{"compound": "Bi4InSe7", "space_group": "P-3m1", "method": "r2SCAN+rVV10", "width of the photon-energy range with indefinite permittivity [eV]": 0.00, "chroma C*": 8, "lightness L*": 74, "a* value": 0.00, "b* value": -8, "minimum plasma energy over polarizations [eV]": 0.64}
{"compound": "Heusler Co₂ZrSn", "space_group": "#225", "method": "r²SCAN", "width of the photon-energy range with indefinite permittivity [eV]": 0.00, "chroma C*": 5, "lightness L*": 76.3, "a* value": 4, "b* value": -2, "minimum plasma energy over polarizations [eV]": 3.18}
{"compound": "iron phosphide Fe₃P", "space_group": "#225", "method": "r²SCAN", "width of the photon-energy range with indefinite permittivity [eV]": 0.00, "chroma C*": 10, "lightness L*": 84.5, "a* value": -7, "b* value": 8, "minimum plasma energy over polarizations [eV]": 6.10}
{"compound": "intermetallic YSn₂", "space_group": "#65", "method": "r²SCAN", "width of the photon-energy range with indefinite permittivity [eV]": 0.00, "chroma C*": 2, "lightness L*": 79, "a* value": 2, "b* value": -1, "minimum plasma energy over polarizations [eV]": 3.32}
{"compound": "intermetallic TiTa₂Mo", "space_group": "#71", "method": "r2SCAN+rVV10", "width of the photon-energy range with indefinite permittivity [eV]": 0.00, "chroma C*": 5, "lightness L*": 77, "a* value": 5, "b* value": 2, "minimum plasma energy over polarizations [eV]": 4.89}
{"compound": "Nb3Zn3N", "space_group": "Fd-3m", "method": "r²SCAN", "width of the photon-energy range with indefinite permittivity [eV]": 0.00, "chroma C*": 4, "lightness L*": 77, "a* value": -1, "b* value": 4, "minimum plasma energy over polarizations [eV]": 2.19}
{"compound": "lutetium silicide LuSi₂", "space_group": "#63", "method": "r²SCAN", "width of the photon-energy range with indefinite permittivity [eV]": 0.00, "chroma C*": 5, "lightness L*": 75, "a* value": 4, "b* value": 3, "minimum plasma energy over polarizations [eV]": 3.43}
{"compound": "Sc₂CBi", "space_group": "#194", "method": "r²SCAN", "width of the photon-energy range with indefinite permittivity [eV]": 0.29, "chroma C*": 2, "lightness L*": 76.2, "a* value": -1, "b* value": 2, "minimum plasma energy over polarizations [eV]": 1.32}
{"compound": "Co2MnSn", "space_group": "Fm-3m", "method": "r²SCAN", "width of the photon-energy range with indefinite permittivity [eV]": 0.00, "chroma C*": 6, "lightness L*": 75, "a* value": 0.00, "b* value": -6, "minimum plasma energy over polarizations [eV]": 5.22}
{"compound": "Ti₈C₄N₃", "space_group": "#12", "method": "r²SCAN", "width of the photon-energy range with indefinite permittivity [eV]": 0.00, "chroma C*": 8, "lightness L*": 72, "a* value": 4, "b* value": 7, "minimum plasma energy over polarizations [eV]": 3.40}
{"compound": "intermetallic YScZn", "space_group": "#62", "method": "r2SCAN+rVV10", "width of the photon-energy range with indefinite permittivity [eV]": 0.00, "chroma C*": 1, "lightness L*": 76, "a* value": 1, "b* value": 0.0, "integrated solar absorptance A_sol of an optically flat surface [%]": 45}
{"compound": "intermetallic TmCuAl", "space_group": "#189", "method": "r²SCAN", "width of the photon-energy range with indefinite permittivity [eV]": 0.00, "chroma C*": 1, "lightness L*": 78, "a* value": 0.00, "b* value": 0.0, "minimum plasma energy over polarizations [eV]": 3.84}
{"compound": "Ni9SiSb2", "space_group": "P4/mmm", "method": "r²SCAN", "width of the photon-energy range with indefinite permittivity [eV]": 0.00, "chroma C*": 11, "lightness L*": 83, "a* value": 1, "b* value": 11, "minimum plasma energy over polarizations [eV]": 2.84}
{"compound": "intermetallic V₅Cr", "space_group": "#65", "method": "r2SCAN+rVV10", "width of the photon-energy range with indefinite permittivity [eV]": 0.00, "chroma C*": 2, "lightness L*": 78, "a* value": -1, "b* value": 1, "minimum plasma energy over polarizations [eV]": 5.97}
{"compound": "NbCo2B", "space_group": "Pnma", "method": "r²SCAN", "width of the photon-energy range with indefinite permittivity [eV]": 0.00, "chroma C*": 2, "lightness L*": 81, "a* value": 1, "b* value": 2, "integrated solar absorptance A_sol of an optically flat surface [%]": 40}
{"compound": "scandium zirconium nitride Sc₃Zr₂N₄", "space_group": "#164", "method": "r²SCAN", "width of the photon-energy range with indefinite permittivity [eV]": 0.00, "chroma C*": 29, "lightness L*": 81, "a* value": -7, "b* value": 28, "minimum plasma energy over polarizations [eV]": 2.01}